Compound & Symmetry & Theory & Remark & ΔHf [eV per atom] \\
\hline
In3GaSb2As2 & P3m1, trigonal & HSE06 & doubtful: it includes the strain energy of another functional's geometry & -0.24 \\